DFT results

At the PBEsol on r2SCAN+rVV10 geometries level, a (100)-oriented freestanding β-Ga₂O₃ (C2/m) film 6 cation layers thick (indices on the 12.2×3.0×5.8 Å cell, (2×1) cell, no passivation, 2 Mg_Ga and 1 V_O per 35 Å² supercell, dopants directly beneath the surface cation layer) (remark: the same calculation in r2SCAN+rVV10 missed its lab check) shows a segregation energy relative to the film centre, negative if favourable of -0.110 eV per Mg.